At the HSE06-D3//r²SCAN+rVV10 level, the SiH2I2 + bare wurtzite ZnO(10-10) system (coverage 0.75 per nm², reacted: split into SiH2I (on O and Zn) and I (on Zn), 1 I-Si bond opened) (remark: not checked against measurements; other products may be lower) shows a reactive adsorption energy relative to the gas-phase molecule (negative = exothermic) of -3.57 eV. According to RPBE-D3//r²SCAN+rVV10, SiH2I2 on anatase TiO2(101) after fluorination to 5.2 terminal and 5.2 bridging F per nm² (coverage 0.86 per nm², reacted: split into SiH2FI (with F from the surface, unbound) and I (on Ti), 1 I-Si bond opened) (remark: not checked against measurements; other products may be lower) has a reactive adsorption energy relative to the gas-phase molecule (negative = exothermic) of -0.65 eV. According to r²SCAN+rVV10, acetylacetone (enol) adsorbed on bare rutile GeO2(110) (coverage 0.93 per nm², reacted: split into C5H7O2 (on Ge) and H (on O), 1 O-H bond opened) (remark: depends on the slab's thickness; other products may be lower) has a reactive adsorption energy relative to the gas-phase molecule (negative = exothermic) of -2.64 eV. According to vdW-DF2, W(CO)6 adsorbed on bare Pd(111) (coverage 0.95 per nm², reacted: split into WC5O5 (on Pd) and CO (on Pd), 1 W-C bond opened) (remark: the same calculation in r2SCAN+rVV10 missed its lab check; other products may be lower) has a reactive adsorption energy relative to the gas-phase molecule (negative = exothermic) of -1.78 eV. At the r²SCAN+rVV10 level, PH3 adsorbed on a clean 4H-SiC (11-20) slab (coverage 0.93 per nm², reacted: split into PH2 (on C) and H (on Si), 1 P-H bond opened) (remark: this method missed its lab check; other products may be lower) shows a reactive adsorption energy relative to the gas-phase molecule (negative = exothermic) of -2.64 eV. At the RPBE-D3//r²SCAN+rVV10 level, GeCl4 on clean monoclinic ZrO2(-111) (coverage 0.75 per nm², reacted: split into GeCl3 (on O and Zr) and Cl (on Zr), 1 Ge-Cl bond opened) (remark: not checked against measurements; other products may be lower) shows a reactive adsorption energy relative to the gas-phase molecule (negative = exothermic) of -1.73 eV. At the r²SCAN+rVV10 level, Si2Cl6 adsorbate on a hydroxylated In2O3(111) surface (bixbyite structure) with a bridging OH coverage of 3.4 per nm² (coverage 0.56 per nm², reacted: split into SiCl2 (on O), SiOCl3 (with O from the surface, unbound) and Cl (on In), 1 Si-Si and 2 Si-Cl bonds opened and 1 Si-Cl bond formed) (remark: not checked against measurements; electrons probably enter the slab's conduction band, so it's sensitive to the cell and method; other products may be lower) shows a reactive adsorption energy relative to the gas-phase molecule (negative = exothermic) of -4.13 eV. At the RPBE level, HBr adsorbed on bare WC(0001), ending in W (coverage 1.14 per nm², reacted: split into Br (on W) and H (on W), 1 Br-H bond opened) (remark: the same calculation in r2SCAN+rVV10 missed its lab check; other products may be lower) shows a reactive adsorption energy relative to the gas-phase molecule (negative = exothermic) of -2.83 eV. According to RPBE-D3//r²SCAN+rVV10, B2H6/hydroxylated m-HfO2(001), bridging OH density 7.6 nm⁻² (coverage 0.95 per nm², reacted: 1 of its B on 1 O, 1 of its H on 1 Hf, rearranged, and in the adsorbate 1 B-H bond opened) (remark: not checked against measurements; other products may be lower) has a reactive adsorption energy relative to the gas-phase molecule (negative = exothermic) of -0.79 eV. According to RPBE-D3//r²SCAN+rVV10, OH on the α-cristobalite SiO2(101) facet with 4.9 OCH3 moieties per nm² (coverage 0.61 per nm², reacted: OH2 (with H from the surface, unbound)) (remark: not checked against measurements; other products may be lower) has a reactive adsorption energy relative to the gas-phase molecule (negative = exothermic) of -1.30 eV. At the RPBE-D3//r²SCAN+rVV10 level, BF3 on an unpassivated rutile SnO2(110) surface (coverage 0.78 per nm², reacted: split into BF2 (on O and Sn) and F (on Sn), 1 B-F bond opened) (remark: not checked against measurements; depends on the slab's thickness; other products may be lower) shows a reactive adsorption energy relative to the gas-phase molecule (negative = exothermic) of -1.56 eV. At the r²SCAN+rVV10 level, acetylacetone (enol) adsorbed on hydroxylated α-Al2O3(1-102), with 4.1 terminal OH and 4.1 bridging OH per nm² (coverage 0.82 per nm², reacted: split into C5H7O2 (on Al) and H (on O), 1 O-H bond opened) (remark: not checked against measurements; other products may be lower) shows a reactive adsorption energy relative to the gas-phase molecule (negative = exothermic) of -1.91 eV.